First-principles data

ZrSnSe4 [#12] was studied in rVV10, where its volume equals 26.8 Å3/atom.
Within DFT (PBEsol), Cu2HgSnS2Te2 [#42] is found to have a volume of 24.9 Å3/atom.
Within PET-OMat-S (machine-learned potential), AlHf4N4 [#87] is found to have a formation energy per atom of -1.39 eV per atom.
Within DFT (PBEsol), ScZn2GaAl [#44] is found to have a volume of 16.6 Å3/atom.
Within PBEsol+SOC, half-Heusler AuCaBi is found to have a frequency of the lowest Γ-point optical mode (negative values denote imaginary frequencies) of 93.73 cm⁻¹.
Within GW (G0W0 from PBEsol), Pb3HgTe4 [#6] is found to have a calculated bandgap of 1.01 eV.
ordered Ga0.75Al0.25N [#160] was studied in HSEsol+SOC, where its frequency of the lowest Γ-point optical mode (negative values denote imaginary frequencies) equals 108.9 cm⁻¹.
aluminum monoxycarbide (Al2CO) [#115] (+1% (001) biaxial strain) was studied in hybrid DFT (HSE06), where its calculated bandgap equals 2.11 eV.
Within DFT (r2SCAN), ordered Mg0.8Hg0.2Se0.4Te0.6 [#44] is found to have an electron band mass of 0.18 m₀.
SnCoGe [F-43m] was studied in PET-OMat-S (machine-learned potential) (remark: without LO-TO splitting), where its highest Γ-point phonon frequency equals 196 cm⁻¹.
TaNb3AsBi3 [Pmm2] (+2.4% uniaxial strain along [010]) was studied in MACE-MPA-0 (machine-learned potential), where its frequency of the lowest Γ-point optical mode (negative values denote imaginary frequencies) equals 28.73 cm⁻¹.
Within PET-OMAD-S (machine-learned potential), Ti2Al [#71] is found to have a volume of 16.3 Å3/atom.
Ta5Cr [#123] was studied in SevenNet-l3i5 (machine-learned potential), where its frequency of the lowest Γ-point optical mode (negative values denote imaginary frequencies) equals 52.06 cm⁻¹.
ordered Hg0.8Cd0.2S [#119] was studied in DFT (PBEsol) (remark: without LO-TO splitting), where its highest Γ-point phonon frequency equals 273 cm⁻¹.
Within PBEsol+SOC, V4Cr2N3 [#5] (with the lattice vectors of Nb2V4N3) is found to have a DOS within ~0.2 eV of EF of 0.949 states/eV per atom, a largest local spin magnetic moment μ_spin of 0.912 Bohr magnetons and a magnitude of the largest atomic orbital magnetic moment of 0.005 Bohr magnetons.
YCuOS [P4/nmm] (on the lattice of YCuOSe) was studied in LDA (VWN), where its calculated bandgap equals 1.15 eV.
Within SCAN, MgSc2Ru [#123] is found to have a volume of 20.0 Å3/atom.
Zr2VIn3 [R-3m] was studied in DFT (PBEsol), where its volume equals 20.2 Å3/atom.
Ba2SnS4 [#40] was studied in DFT (PBEsol), where its static dielectric constant ε0 equals 11.5.
Within SevenNet-0 (machine-learned potential), TiMoC [R-3m] (remark: doubtful: the cell is unstable against strain in DFT) is found to have a Hill shear modulus of 65.33 GPa, an E_Hill of 169.1 GPa, a C11 of 251.9 GPa, a C12 of 89.18 GPa, a C13 of 87.20 GPa and a C33 of 207.2 GPa.
La3Au3SbP2H3 [#146] (with the lattice vectors of La3Au3SbAs2H3) was studied in DFT (r2SCAN), where its frequency of the lowest Γ-point optical mode (negative values denote imaginary frequencies) equals 47.11 cm⁻¹.
CaAl2Cu4 [#139] (with the lattice vectors of CaMg2Cu4) was studied in DFT (r2SCAN), where its nearest-neighbor distance averaged over all atoms equals 2.607 angstrom and its Al-site bond length averaged over the 10 nearest neighbours equals 2.747 angstrom.
Within r²SCAN+rVV10, TiRh2Ge2 [I4/mmm] (+3% biaxial strain in the (001) plane) is found to have a calculated bandgap of 0.00 eV.
Within optB86b-vdW, Rb2TeBr4I2 [#12] is found to have a calculated minimum direct band gap of 2.043 eV.